DFT results

Q: What does r²SCAN give for a sheet of InTaS2Se2 [Pm] (2 layers) (remark: doubtful)?
A: The CBM depth below vacuum is 5.6 eV.